crystal & symmetry & case & theory & result \\
\hline
KNaCo4Se4 & C2/m & -0.75% biaxial strain in the (001) plane & DFT (PBE) & largest Co–ligand distance in the first coordination shell 2.364 Å; strain component in the direction normal to (001) 0.529 % \\
WMo3S8 & - & 2D slab, +3.2% biaxial strain in its plane & HSE06@PBE & electron affinity (EA) 4.4 eV \\
Al3GaAs4 & Cc, monoclinic & - & r2SCAN meta-GGA & mass density 4.091 g/cm³; mean nearest-neighbour distance 2.456 Å; lattice parameter along the a axis 13.90 Å; b 8.026 Å; unit-cell edge length c 6.951 Å; conventional unit cell angle β 109.5 ° \\
Co2Pt2GeSi3 & Pm, monoclinic & - & PET-OMat-S (machine-learned potential) & V/N 14 Å³/atom \\